First-principles data

silicon disulfide (SiS$_2$), ultrathin sheet, two layers, turned 180°, S over a deeper S
functional: HSE12s
calculated bandgap energy: 2.23 eV

YBiO3 in P-3m1, 2 + 2 superlattice
functional: PBEsol
ΔH$_f$: -2.42 eV per atom

tetragonal Ta$_5$VAu$_2$ in P$\bar{4}$m2, tetragonal
functional: rMS-RPBEl
remark: doubtful: it includes the strain energy of another functional's geometry
ΔH$_f$: -0.12 eV per atom

orthorhombic MnFeIr$_4$Co$_2$ in Pmmm, orthorhombic, 1 + 1 superlattice
functional: LDA
net magnetization: 0.51 μB/atom

ε1-Cu3Ge in Pmmn
functional: r2SCAN
density of electronic states g(E) within roughly 0.4 eV on either side of the Fermi level: 0.262 states/eV per atom

orthorhombic CoRhIn$_4$ in Pmmm, orthorhombic, 2 + 2 superlattice
functional: vdW-DF3-opt2
density of electronic states g(E) within roughly 0.4 eV on either side of the Fermi level: 0.598 states/eV per atom

orthorhombic WCo$_5$ in Cmmm, orthorhombic
functional: PBEsol+DMFT
max. long-lived d moment (PM state): 0.385 μB
highest instantaneous on-site magnetic moment of the d electrons: 1.502 μB
quasiparticle mass renormalization: 1.640

tetragonal YbPtPb$_2$ in P4/mmm, tetragonal
functional: r2SCAN
remark: doubtful: two programs disagree under PBEsol
density of electronic states g(E) within roughly 0.4 eV on either side of the Fermi level: 0.426 states/eV per atom

Fe6SiGe in P-4m2, 2 + 2 superlattice
functional: HSE06
calculated bandgap energy: 0.00 eV

orthorhombic ordered Mg$_{0.25}$Cd$_{0.25}$Zn$_{0.5}$Se in Pmm2, orthorhombic
functional: PET-OMAD-S (machine-learned potential)
compression modulus: 55 GPa

LaSO in Cmce
functional: r2SCAN
ΔH$_f$: -2.95 eV per atom

hexagonal ZrMoMgC in P6$_3$mc, hexagonal
functional: HSE06
density of electronic states g(E) within roughly 0.4 eV on either side of the Fermi level: 0.559 states/eV per atom